1. Ce-doped m-ZrO2 (P21/c), 6.25 cat% Ce, clamped to the polar phase's (001) plane at +2% biaxial strain, in its own lowest orientation, one quasi-random Zr30Ce2O64 cell: r²SCAN (remark: not checked against measurements) average clamped static dielectric constant 20.9, out-of-plane static dielectric constant at constant strain, long and twofold axes lying in the film plane 23.5, tr(ε∞)/3 4.95, minimum principal static dielectric constant (clamped, constant strain) 17.8, middle eigenvalue of the static dielectric tensor at fixed strain 21.4, maximum principal value of the clamped static dielectric tensor (constant strain) 23.5
2. perovskite modification of CaTiO3, (001) film at +1% biaxial strain, space group P1, pseudocubic axes a ≤ b, single domain at 0 K and fixed strain: GGA-PBEsol (remark: the same calculation in r2SCAN+rVV10 missed its lab check; functionals disagree on how polar it is; the cell is polar, so this may be a frozen ferroelectric's response; r2SCAN+rVV10 overestimates undoped CaTiO3's permittivity) ⟨εs⟩ 187, out-of-plane static κ 168, a-axis static dielectric constant 193, static permittivity εb 199, total (ionic + electronic) dielectric constant in the c direction 168